Calculated properties

Crystal  Space group  Functional  Crystal density [g/cm^3]  Average distance from each atom to its closest neighbor [Å]  Lattice parameter a [Å]  Average Pd-site bond length (12 nearest neighbors) [Å]  observed
Pd  Fm-3m  r2SCAN meta-GGA  11.79  2.767  3.913  2.767  density 12 g/cm³ (cubic, 293 K), a = 3.88 Å